According to r²SCAN+rVV10, glassy Si<sub>21</sub>Sb<sub>13</sub>Te<sub>66</sub> (at.%) (remark: a learned potential made the glass) has a harmonic heat capacity (500 K) of 0.230 J/(g K) and a harmonic heat capacity (600 K) of 0.232 J/(g K).
According to r2SCAN meta-GGA, melt-quenched amorphous Fe<sub>74</sub>Ga<sub>5</sub>P<sub>21</sub> (at.%) (remark: a learned potential made the glass) has a harmonic heat capacity (500 K) of 0.468 J/(g K) and a harmonic heat capacity (600 K) of 0.474 J/(g K).
At the r2SCAN meta-GGA level, glassy Cu<sub>56</sub>B<sub>22</sub>P<sub>22</sub> (at.%) (remark: a learned potential made the glass) shows a harmonic heat capacity (500 K) of 0.519 J/(g K) and a harmonic heat capacity (600 K) of 0.529 J/(g K).
At the r²SCAN+rVV10 level, glassy (HfO<sub>2</sub>)<sub>0.777</sub>(SiO<sub>2</sub>)<sub>0.093</sub>(ZrO<sub>2</sub>)<sub>0.093</sub>(Ta<sub>2</sub>O<sub>5</sub>)<sub>0.036</sub> (remark: a learned potential made the glass) shows a harmonic heat capacity (100 K) of 0.122 J/(g K), a harmonic heat capacity (150 K) of 0.183 J/(g K), a harmonic heat capacity (200 K) of 0.231 J/(g K), a harmonic heat capacity (250 K) of 0.268 J/(g K), a harmonic heat capacity (300 K) of 0.295 J/(g K) and a harmonic heat capacity (400 K) of 0.331 J/(g K).
At the r²SCAN+rVV10 level, glassy (HfO<sub>2</sub>)<sub>0.802</sub>(Al<sub>2</sub>O<sub>3</sub>)<sub>0.108</sub>(La<sub>2</sub>O<sub>3</sub>)<sub>0.09</sub> (remark: a learned potential made the glass) shows a harmonic heat capacity (500 K) of 0.361 J/(g K) and a harmonic heat capacity (600 K) of 0.373 J/(g K).
According to r²SCAN+rVV10, glassy (Ta<sub>2</sub>O<sub>5</sub>)<sub>0.397</sub>(BaO)<sub>0.29</sub>(Ga<sub>2</sub>O<sub>3</sub>)<sub>0.13</sub>(GeO<sub>2</sub>)<sub>0.183</sub> (remark: a learned potential made the glass) has a harmonic heat capacity (500 K) of 0.381 J/(g K) and a harmonic heat capacity (600 K) of 0.395 J/(g K).
According to r²SCAN+rVV10, glassy (HfO<sub>2</sub>)<sub>0.654</sub>(La<sub>2</sub>O<sub>3</sub>)<sub>0.117</sub>(Y<sub>2</sub>O<sub>3</sub>)<sub>0.117</sub>(SiO<sub>2</sub>)<sub>0.111</sub> (remark: a learned potential made the glass) has a harmonic heat capacity (100 K) of 0.140 J/(g K), a harmonic heat capacity (150 K) of 0.205 J/(g K), a harmonic heat capacity (200 K) of 0.255 J/(g K), a harmonic heat capacity (250 K) of 0.291 J/(g K), a harmonic heat capacity (300 K) of 0.317 J/(g K) and a harmonic heat capacity (400 K) of 0.351 J/(g K).
According to r²SCAN+rVV10, glassy (La<sub>2</sub>O<sub>3</sub>)<sub>0.342</sub>(TiO<sub>2</sub>)<sub>0.658</sub> (remark: a learned potential made the glass) has a harmonic heat capacity (100 K) of 0.193 J/(g K), a harmonic heat capacity (150 K) of 0.284 J/(g K), a harmonic heat capacity (200 K) of 0.352 J/(g K), a harmonic heat capacity (250 K) of 0.402 J/(g K), a harmonic heat capacity (300 K) of 0.437 J/(g K) and a harmonic heat capacity (400 K) of 0.481 J/(g K).
According to r²SCAN+rVV10, glassy Si<sub>21</sub>Se<sub>21</sub>S<sub>58</sub> (at.%) (remark: a learned potential made the glass) has a harmonic heat capacity (100 K) of 0.298 J/(g K), a harmonic heat capacity (150 K) of 0.385 J/(g K), a harmonic heat capacity (200 K) of 0.447 J/(g K), a harmonic heat capacity (250 K) of 0.489 J/(g K), a harmonic heat capacity (300 K) of 0.518 J/(g K) and a harmonic heat capacity (400 K) of 0.552 J/(g K).
At the r2SCAN meta-GGA level, melt-quenched amorphous Ni<sub>55</sub>Hf<sub>25</sub>Zr<sub>20</sub> (at.%) (remark: a learned potential made the glass) shows a harmonic heat capacity (100 K) of 0.179 J/(g K), a harmonic heat capacity (150 K) of 0.218 J/(g K), a harmonic heat capacity (200 K) of 0.235 J/(g K), a harmonic heat capacity (250 K) of 0.244 J/(g K), a harmonic heat capacity (300 K) of 0.250 J/(g K) and a harmonic heat capacity (400 K) of 0.255 J/(g K).
At the r²SCAN+rVV10 level, amorphous Sn73Ga21Zr6 oxide (remark: a learned potential made the glass) shows a harmonic heat capacity (500 K) of 0.468 J/(g K) and a harmonic heat capacity (600 K) of 0.484 J/(g K).
According to r²SCAN+rVV10, glassy Si<sub>88</sub>H<sub>12</sub> (2.281 g/cc) (remark: a learned potential made the glass) has a harmonic heat capacity (100 K) of 0.302 J/(g K), a harmonic heat capacity (150 K) of 0.469 J/(g K), a harmonic heat capacity (200 K) of 0.598 J/(g K), a harmonic heat capacity (250 K) of 0.691 J/(g K), a harmonic heat capacity (300 K) of 0.756 J/(g K) and a harmonic heat capacity (400 K) of 0.835 J/(g K).